First-principles data

[rVV10] Ga₃AlP₃N (Pmm2) (remark: doubtful: it includes the strain energy of another functional's geometry): enthalpy of mixing ΔH_mix from the Pmm2 end members Ga₃AlN₄ and Ga₃AlP₄ = 99.47 meV per atom
[rVV10] ordered Ga₁.₅Al₀.₅PN (Pmm2) (remark: doubtful: it includes the strain energy of another functional's geometry): enthalpy of mixing ΔH_mix from the Pmm2 end members Ga₃AlN₄ and Ga₃AlP₄ = 235.3 meV per atom